{"compound": "Zr₃TiSe₈", "space_group": "Cmmm", "system": "uniaxial [010] strain of -1.5%", "method": "DFT-PBEsol", "energy relative to the unstrained cell [meV/atom]": 2.441, "uniaxial stress, positive in tension [GPa]": -2.012}